Within r2SCAN+U, NaCo2FeF8 [Cmmm] is found to have a net moment of 0.0 μB/atom.